Computed values

With PBEsol on HSE06 geometries, we obtain for a substitutional tantalum impurity at the aluminum site (TaAl) in α-Al2O3 (charge +1, spin 1/2, about C1 symmetry, nucleus: Al with 6 O at 1.85 to 1.98 Å, 3.59 Å from the atom with the most spin) a quadrupole coupling eQVzz/h of ²⁷Al of 1.66 MHz and a net spin on the atom (in its Voronoi cell) of 0.005 electrons. Calculations on the beryllium–carbon complex (BeAl–CN) in wurtzite AlN [P63mc, no. 186] (charge +1, spin 1/2, about Cs symmetry, nucleus: Al with 3 N at 1.85 to 1.91 Å and 1 C at 2.23 Å, 2.23 Å from the atom with the most spin, mean of 2 alike) with PBEsol on HSE06 geometries (remark: this charge is never the stable one) yield a quadrupole coupling eQVzz/h of ²⁷Al of 11.6 MHz and a net spin on the atom (in its Voronoi cell) of 0.059 electrons.